1. O-covered NiAl(110) at a coverage of 8.7 O atoms/nm², starting from the clean surface, 0.92 nm² surface cell: r2SCAN+rVV10 (remark: a rebuilt layer, which a real surface needn't reach; from a provisional projection; r2SCAN+rVV10's magnetism here may be an artefact) bond-averaged ICOHP before surface treatment for the retained back bonds to nickel of a raised surface aluminum atom binding 3 added O -1.63 eV, avg. intact Al-Ni back-bond ICOHP (after modification, lifted surface Al bonded to 3 added O) -1.09 eV